Simulation summary

r2SCAN meta-GGA predicts that vanadium diffusion via vacancies in TiSi in Pnma, no. 62 (substituting for Ti, with an Ti vacancy partner, cell setting b < c < a) (remark: not checked against measurements) has a binding energy of the solute–vacancy pair (positive values mean binding) of 0.16 eV.
r2SCAN+rVV10 predicts that the reaction Si-Si + H2S → Si-SH + H-Si of one molecule with one Si-Si bond in a-Si:H (10% H, H12Si108 cell) (for a typical Si–Si bond of 2.36 Å, with 4 Si neighbors on the attacked atom and 4 on the leaving atom, whose other bonds make angles of 88°, 102° and 111° with this bond) (remark: this method missed its lab check on reaction energies; a learned potential made the glass; other bonds change too; some cells of the glass have a lower form) has a change in Gibbs free energy on reaction at 1 bar per gaseous species and 25 °C of 2.37 eV, a change in Gibbs free energy on reaction at 1 bar per gaseous species and 400 °C of 3.00 eV and a change in Gibbs free energy on reaction at 1 bar per gaseous species and 900 °C of 3.79 eV.